DFT results

| Crystal | Theory | Remark | Nearest Ag neighbor distance in the transition-state geometry of the most favorable hop [Å] | Perpendicular height at the transition state for the most favourable hop, referenced to the clean surface's highest atom [Å] | net Bader charge at the saddle point of the lowest-energy hopping path [e] | Adatom local spin magnetic moment, magnitude, by Hirshfeld analysis at the saddle of the minimum-barrier hop [Bohr magnetons] |
|---|---|---|---|---|---|---|
| single Si atom adsorbed on Ag(100) | r2SCAN+rVV10 | - | 2.36 | 1.68 | 0.34 | 0.00 |
| single W atom adsorbed on a pseudomorphic Ag bilayer on Pt(111) | GGA-PBEsol | the added element's arrangement is assumed | 2.65 | 2.07 | 0.34 | 3.89 |